Simulation summary

Pb5Se4Te (P63/mmc, #194) by r2SCAN meta-GGA (remark: doubtful: it includes the strain energy of another functional's geometry) -> formation energy per atom -0.5 eV/atom